First-principles data

HSE06 run on SnInPt4Ba2 (space group P-3m1, No. 164), neutral Sn antisite on the Pt site (next to 3 Pt and 3 Sn), simulation box of 32 atoms finished: density of electronic states g(E) within roughly 0.4 eV on either side of the Fermi level = 0.359 states/eV per atom
HSEsol run on (110)-oriented SnCuPdSc surface (space group F-43m, No. 216), 4.5 Å thick film finished: work function = 3.9 eV
MS-B86bl run on (010)-oriented NiMgSi surface (space group Pnma, No. 62), 11.9 Å thick film finished: density of electronic states g(E) within roughly 0.2 eV on either side of the Fermi level = 0.406 states/eV per atom
SevenNet-l3i5 (machine-learned potential) run on Na2TeO3 (space group P21/c), N substituting for O (site 3 of 3), 1 in 24 finished: substitutional energy = 4.4 eV
r2SCAN run on SrZnGa2Sn (space group Imm2), (100) surface, 8.9 Å film finished: work function = 3.9 eV
HSE06 run on Sn3InAu2 (space group P-6m2, No. 187) finished: density of electronic states g(E) within roughly 0.4 eV on either side of the Fermi level = 0.406 states/eV per atom
SCAN+rVV10 run on (100)-oriented MgLiCsS2 surface (space group I-4m2, No. 119), 4.2 Å thick film finished: ionization potential (IP) = 4.8 eV
PBEsol+SOC run on C15 TaCo2 (space group Fd-3m), Ti substituting for Co, 6.25% Ti finished: density of electronic states g(E) within roughly 0.4 eV on either side of the Fermi level = 1.445 states/eV per atom, total spin magnetic moment of the cell = 3.479 Bohr magnetons, largest local spin magnetic moment μ_spin = 0.390 Bohr magnetons, largest orbital moment magnitude on any atom = 0.043 Bohr magnetons